Calculated properties

crystal & symmetry & case & functional & remark & result \\
\hline
Ga$_3$BN$_2$P$_2$ & P3m1, No. 156 & P = 12 GPa & r2SCAN meta-GGA & - & D(E) averaged from about 0.2 eV below to about 0.2 eV above E$_F$ 0.091 states/eV per atom \\
Ti5FeZn4 & P4/mmm & - & DFT (PBEsol) & doubtful & lattice parameter c 16.16 Å \\
Au$_6$ZnGa & Cmmm, No. 65 & - & vdW-DF3-opt2 & - & D(E) averaged from about 0.4 eV below to about 0.4 eV above E$_F$ 0.282 states/eV per atom \\
ordered In$_{0.2}$Ga$_{0.8}$P$_{0.8}$Sb$_{0.2}$ & Imm2, No. 44 & +1% (001) biaxial strain & HSE06 hybrid DFT & doubtful: the cell may not be fully relaxed & strain component in the direction normal to (001) -1.071 % \\
epsilon-FeSi & P213 & +3% uniaxial strain along [110] & PET-MAD-S 1.6+D3(BJ) (machine-learned potential) & - & average volume per atom 11 A^3/atom \\
Pd5Ag2Cu2Sn3 & Imm2 & -2.4% uniaxial strain along [001] & DFT (PBEsol) & - & average volume per atom 16 A^3/atom \\
LuAgPb & P6$_3$mc, No. 186 & - & HSE06 hybrid DFT & - & D(E) averaged from about 0.2 eV below to about 0.2 eV above E$_F$ 0.119 states/eV per atom \\
NiPdPb$_2$O$_8$ & Imm2, No. 44 & - & r2SCAN meta-GGA & - & average volume per atom 12 A^3/atom \\
Al$_8$P$_2$As$_4$BiSb & I$\bar{4}$2m, No. 121 & - & GFN1-xTB (tight binding) & - & softest optical mode frequency at q = 0 (negative if unstable) -28.38 cm⁻¹ \\
ordered In$_{0.6}$Al$_{0.4}$P & R3m, No. 160 & (11$\bar{2}$0)-plane biaxial strain: -3%, cell clamped out of plane & DFT-LDA & - & directionally averaged hole effective mass (harmonic mean) 0.259 mₑ \\
Zr5TaSi4 & P4/m & - & r2SCAN meta-GGA & - & average volume per atom 18 A^3/atom \\
In2AlBP4 & Amm2 & - & mTASK & - & absorption edge at α = 10 μm⁻¹ 2.991 eV; optical reflectivity at a wavelength of 589 nm 25.97 %; real refractive index (589 nm) 3.071; k at 589 nm 0.137; real refractive index (193 nm) 2.476; k at 193 nm 2.587 \\
hydrogen chloride (HCl) & Pnma, No. 62 & P = 1.5 GPa & HSEsol & - & calculated minimum direct band gap 7.220 eV; directionally averaged hole effective mass (harmonic mean) 1.345 mₑ \\
Ag$_3$AuHg$_2$O$_8$ & P$\bar{1}$, No. 2 & - & r2SCAN meta-GGA & - & average volume per atom 13 A^3/atom \\
LiLuCl$_4$ & I4$_1$/a, No. 88 & +1.2% (100) biaxial strain & DFT (PBEsol) & doubtful & directionally averaged hole effective mass (harmonic mean) 2.143 mₑ \\
Zn2CdS3 & Cmc21 & - & DFT (PBEsol) & - & average volume per atom 21 A^3/atom \\